Within DFT-HSE06, Ti on Hf's site in monoclinic HfO2 in P21/c (net spin 0 μB at charge 0 and 1 μB at charge -1) (remark: such values missed their lab check) is found to have an emission FWHM at 0 K for electron capture in charge state 0 of 0.59 eV.